Calculated properties

crystal	space group	functional	remark	E$_{form}$ [eV per atom]
InY2Pd3	P4/mmm	PET-OMat-S (machine-learned potential)	-	-0.77
TlAlW2O8	P-3m1	rSCAN	doubtful: it includes the strain energy of another functional's geometry	-2.38
BaCdBiF	P4/nmm, No. 129	SOGGA	-	-1.73
TaW$_{3}$S$_{5}$Te$_{3}$	P3m1, No. 156	r2SCAN	doubtful: it includes the strain energy of another functional's geometry	-0.61
TiPtAl$_{2}$	P4/mmm, No. 123	MS-PBEl	-	-0.77
Ni2Cu7Sn3	P3m1	LDA	doubtful: it includes the strain energy of another functional's geometry	0.01
W$_{8}$Re	I4/mmm, No. 139	HSE06	-	0.01
HfS2Br2	C2/m	PET-OMAD-S+D3(BJ) (machine-learned potential)	-	-1.41